Formula & Space group & Method & Result \\
\hline
hexagonal Dy3CuSnS7 (dysprosium copper tin sulfide) & P6_3 & r2SCAN shifted to the HSE06 gap & static index of refraction (electronic only) 2.60; high-frequency relative permittivity 6.77; optical constant n at 589 nm 2.78; optical birefringence (λ → ∞) 0.018; birefringence at a wavelength of 589 nm 0.034; direct absorption onset at α = 1 μm⁻¹ 2.76 eV \\
trigonal TlMnGaF6 (thallium manganese gallium fluoride) & P312 & r2SCAN+U shifted to the HSE06 gap & static index of refraction (electronic only) 1.53; high-frequency relative permittivity 2.34; optical constant n at 589 nm 1.54; optical birefringence (λ → ∞) 0.002; birefringence at a wavelength of 589 nm 0.003; Abbe no. 48 \\
Mn4SnH2Si4B2O18 & P-1 & r2SCAN+U shifted to the HSE06 gap & static index of refraction (electronic only) 1.68; high-frequency relative permittivity 2.82; optical constant n at 589 nm 1.70; optical birefringence (λ → ∞) 0.018; birefringence at a wavelength of 589 nm 0.018; Abbe no. 60 \\
C12H8N2O5 & C2/c & r2SCAN+rVV10 shifted to the HSE06 gap & static index of refraction (electronic only) 1.90; high-frequency relative permittivity 3.62; optical constant n at 589 nm 2.04; optical birefringence (λ → ∞) 0.584; birefringence at a wavelength of 589 nm 0.788; Abbe no. 6.8 \\
dietzeite (Ca2CrO4(IO3)2·H2O) & - & r2SCAN shifted to the HSE06 gap & static index of refraction (electronic only) 1.91; high-frequency relative permittivity 3.65; optical constant n at 589 nm 1.96; optical birefringence (λ → ∞) 0.035; birefringence at a wavelength of 589 nm 0.035; Abbe no. 24 \\
trigonal LiTlTcF6 (lithium thallium technetium fluoride) & P-31c & r2SCAN shifted to the HSE06 gap & static index of refraction (electronic only) 1.61; high-frequency relative permittivity 2.58; optical constant n at 589 nm 1.63; optical birefringence (λ → ∞) 0.005; birefringence at a wavelength of 589 nm 0.006; Abbe no. 40 \\
trigonal KLiFe2Br8 (potassium lithium iron bromide) & P-3 & r2SCAN+U+rVV10 shifted to the HSE06 gap & static index of refraction (electronic only) 1.94; high-frequency relative permittivity 3.76; optical constant n at 589 nm 2.06; optical birefringence (λ → ∞) 0.013; birefringence at a wavelength of 589 nm 0.014; Abbe no. 7.9 \\
trigonal Ba2BO3I & P-3m1 & r2SCAN shifted to the HSE06 gap & static index of refraction (electronic only) 1.80; high-frequency relative permittivity 3.24; optical constant n at 589 nm 1.83; optical birefringence (λ → ∞) 0.024; birefringence at a wavelength of 589 nm 0.025; Abbe no. 38 \\